First-principles data

antiperovskite InLa3N, at 1 GPa / PBE+D3 (remark: without LO-TO splitting) / ω_max(Γ): 315 1/cm
rhombohedral Ge2N4Sn (space group R3m) / PET-OMAD-S (machine-learned potential) (remark: without LO-TO splitting) / ω_max(Γ): 840 1/cm
orthorhombic NbO6ScSr2 (space group Pmm2) / GGA-PBE / computed direct gap E_g,dir: 1.747 eV
Ge5HfN8 (space group I-4) / PET-OMat-S (machine-learned potential) / average volume per atom: 12.4 A^3/atom